formula & case & theory & remark & C_Q (e²qQ/h) of ¹⁷O [MHz] \\
\hline
a-InGaZnO4 (cooling rate 3 K/ps) & O atom (bonded to 1 In, 1 Ga and 1 Zn; 3.03 Å from the defect) at an O vacancy holding two H (charge +2; as one H on metal and a hydroxyl; the missing O was bonded to 1 In, 1 Ga and 2 Zn; nearest metals Ga at 1.9 Å, Zn at 2.1 Å, Zn at 2.5 Å, In at 2.6 Å and Ga at 3.5 Å) & LAK on r2SCAN geometries & such values missed their lab check; a learned potential made the glass; includes a lasting rearrangement of the glass & 5.30 \\